Compound, System, Functional, Remark, Result
gaseous GeCl2(NH2)2, name: diaminodichlorogermane, ωB97M-V//ωB97X-D3(BJ), -, energy change on structural relaxation of the cation after vertical ionization -0.97 eV
polar orthorhombic (Pca21) Hf0.5Zr0.5O2 with Sc on 3.12% of the cation sites and Ta on 3.12% of the cation sites, "zero stress, single Hf15Zr15ScTaO64 SQS, homogeneous polarization switching via the tetragonal phase", r2SCAN+rVV10, this method missed its lab check; real films switch at far lower fields, forward intrinsic coercive field (maximum-slope estimate from the switching path) 14.8 MV/cm; backward intrinsic coercive field (maximum-slope estimate from the switching path) 15.0 MV/cm
amorphous In-Ga-Zn oxide (In:Ga:Zn = 5:1:3), "In atom (with a share of the trapped electrons; neighbours O at 2.17, 2.23, 2.24 and 2.25 Å; nearest metal Zn at 2.64 Å; 3.34 Å from the defect) at interstitial H (charge -1; as a hydroxyl; nearest metals Zn at 2.4 Å, Zn at 2.5 Å, In at 2.5 Å, In at 2.9 Å and In at 3.3 Å)", r2SCAN ΔSCF, "not checked against measurements; a learned potential made the glass; it may ionize in a larger cell; metals trap two of the electrons, and in HSE06 such forms are almost never as stable as charge +1; includes a lasting rearrangement of the glass; without the cell's charged background, about 0.2 eV higher per unit of positive charge", "E_B(In 3d) − ⟨E_B(In 3d, defect-free film)⟩ -0.35 eV"
gas-phase dissociation i-C4H10 → iBu + H, parent molecule: isobutane, ωB97M-V//ωB97X-D3(BJ), not checked against measurements, bond dissociation energy (BDE) at 0 K 4.31 eV
a-InGaO (In:Ga = 1:2), "In atom (with a share of the trapped electrons; neighbours O at 2.08, 2.13 and 2.26 Å; nearest metal Ga at 2.59 Å; 3.59 Å from the defect) at interstitial H (charge -1; as a hydroxyl; nearest metals In at 2.6 Å, In at 2.7 Å, Ga at 2.9 Å, Ga at 3.0 Å and Ga at 3.2 Å)", r2SCAN ΔSCF, "not checked against measurements; a learned potential made the glass; metals trap two of the electrons, and in HSE06 such forms are almost never as stable as charge +1; includes a lasting rearrangement of the glass; without the cell's charged background, about 0.2 eV higher per unit of positive charge", "E_B(In 3d) − ⟨E_B(In 3d, defect-free film)⟩ -0.72 eV"
H interstitial in 3:1:2 (In:Sn:Zn) amorphous In-Sn-Zn oxide, "N = 145 atoms, sample 4", HISS + transition-state theory with r2SCAN prefactors, "a learned potential made the glass; the activation energy is too high, to judge by measurements", "E_a of defect diffusion in charge state +1, 100–400 °C 1.07 eV; log10 of the Arrhenius prefactor of the diffusivity in cm²/s for charge +1 between 100 and 400 °C -2.1"
otherwise hydrogen-saturated 2×1 silicon (001) surface, "band of the symmetric C-H stretch of CH3 bonded to Si (one mode per cell) at the reacting site after the step SiH3CH3(g) → SiH2CH3* + H* (at the two atoms of one dimer (bare Ge and bare Ge)), cell area 2.4 nm²", PBEsol, the product may have lower forms, average bond length for the stretching mode 1.103 Å
hydroxylated alpha-Al2O3 (0001) surface with 15.3 bridging OH groups per square nanometre, "reaction O-H* + O-GaEt2* → (O)2GaEt* + C2H6 (later ligand exchange; following O-H* + GaEt3 → O-GaEt2* + C2H6; the grafted Ga is bonded to one O and one OH of the surface), 1.37 nm² surface cell", r2SCAN+rVV10, -, length of the newly formed Ga-O bond in the product 1.83 Å